Calculated properties

Q: What does DFT-PBEsol give for randomly placed Zr atoms on Al sites in tetragonal copper dialuminide in #140 (11.9 defects per 100 lattice sites, i.e. 18% of the Al sublattice) (remark: many defects may have changed form on relaxing)?
A: The typical nearest-neighbour Zr–Zr separation is 3.19 Å, the typical d_NN(Zr→Cu) is 2.72 Å, the typical d_NN(Zr→Al) is 2.83 Å, the typical nearest-neighbour Cu–Cu separation is 2.44 Å, the typical d_NN(Cu→Al) is 2.47 Å and the typical nearest-neighbour Al–Al separation is 2.73 Å.

Task: estimate the DFT-PBEsol result for amorphous Ru65Zr35 (a-Ru65Zr35) (rapidly cooled from the liquid state) (remark: a learned potential made the glass).
Answer: typical distance from each Zr atom to its closest Zr neighbor 3.10 Å, representative nearest-Ru distance for Zr atoms 2.62 Å and typical distance from each Ru atom to its closest Ru neighbor 2.53 Å